DFT results

According to r2SCAN molecular dynamics, the recoil ejection of F from the surface of fluorinated α-Al2O3(0001), with 5.1 terminal F and 5.1 bridging F per nm² (1.37 nm² slab at 0 K, outermost F with 1 bond to substrate Al, launched at 8.106 eV along the outward normal, single run) has a fluorine height increase Δh at 6.21 fs of 0.53 Å, a fluorine height increase Δh at 13.74 fs of 1.06 Å, a fluorine height increase Δh at 21.71 fs of 1.50 Å, a fluorine height increase Δh at 34.32 fs of 2.03 Å, a fluorine height increase Δh at 50.98 fs of 2.55 Å and a fluorine height increase Δh at 68.98 fs of 3.00 Å.

According to r2SCAN molecular dynamics, the recoil ejection of F from the surface of OH/H-terminated Si(100)-(2×1) (one of each per dimer, all OH on the same side of the row) after replacement of 0.8 OH per nm² by F (6.737 eV primary knock-on atom F, 0.59 Å deeper than the outermost atom, 1 F–Si bond to the slab, directed along the normal toward vacuum, 1.18 nm² cell, 0 K, one simulation) has a fluorine height increase Δh at 6.8 fs of 0.53 Å, a fluorine height increase Δh at 14.87 fs of 1.06 Å, a fluorine height increase Δh at 23.87 fs of 1.54 Å, a fluorine height increase Δh at 34.37 fs of 2.00 Å, a fluorine height increase Δh at 49.37 fs of 2.55 Å and a fluorine height increase Δh at 64.37 fs of 3.03 Å.